r2SCAN+D3(BJ) predicts that ZrMoS2SeTe (P1, triclinic) has a unit-cell edge length a of 3.470 Å, a lattice parameter b of 6.072 Å, a unit cell dimension c of 6.633 Å, a density ρ of 5.718 g/cc, a mean NN distance of 2.523 Å and an average distance between Mo and its 6 nearest neighbours of 2.561 Å.

HSE06+D3 predicts that hafnium disulfide (HfS2) (R-3m, rhombohedral) (-0.5% uniaxial strain along [0001]) has a unit-cell edge length a of 3.618 Å, a unit cell dimension c of 18.32 Å, a density ρ of 5.818 g/cc, a mean NN distance of 2.532 Å, a shortest center-to-vertex distance in the S coordination polyhedron of 2.532 Å and a distance from sulfur to the furthest atom in its first coordination sphere of 2.532 Å. Experiment gives unstrained HfS2 (P-3m1) a density of 6.03 g/cm³.

DFT (r2SCAN) predicts that Hf3TaAl2C2 (P3m1) has a unit-cell edge length a of 3.205 Å, a unit cell dimension c of 14.27 Å, a density ρ of 10.39 g/cc and a mean NN distance of 2.408 Å.

DFT (r2SCAN) gives BaMg5P4 (P-3m1) (+2.25% uniaxial strain along [1-100]) a unit-cell edge length a of 4.316 Å, a unit cell dimension c of 14.11 Å, a density ρ of 2.838 g/cc, a mean NN distance of 2.673 Å, a shortest center-to-vertex distance in the P coordination polyhedron of 2.577 Å and a distance from phosphorus to the furthest atom in its first coordination sphere of 3.026 Å.